Calculated properties

vdW-DF-cx predicts that NbW₂V₃C₃ (niobium tungsten vanadium carbide) (R3) has an average volume per atom of 11.8 A^3/atom.